## ordered NbMo0.5W0.5Se4 (Pmm2)
HSE06+D3(BJ) results
volume per atom: 19.6 Å^3/atom

## YbPt2B (P6_222)
r2SCAN results
volume per atom: 16.1 Å^3/atom

## Ti4Rh2Pt2CuAg3Al4 (I-42m)
PET-OMat-S (machine-learned potential) results
volume per atom: 15.4 Å^3/atom

## Ba2YO3F (P4/nmm)
BLYP results
volume per atom: 19.8 Å^3/atom